Hf5Se7Te3 (#156) (+3.38% shear strain between [11-20] and [0001]) was studied in PBE+D3(BJ), where its average nearest-neighbor distance ⟨dNN⟩ equals 2.704 angstrom, its smallest first-neighbour distance of hafnium equals 2.649 angstrom and its maximum first-shell bond length around hafnium equals 2.882 angstrom.
Hf3ScTi4Si8 (Pm) (+2.4% biaxial strain in the (001) plane, other dimensions held) was studied in DFT-PBEsol, where its average nearest-neighbor distance ⟨dNN⟩ equals 2.549 angstrom, its smallest first-neighbour distance of hafnium equals 2.681 angstrom and its maximum first-shell bond length around hafnium equals 2.906 angstrom.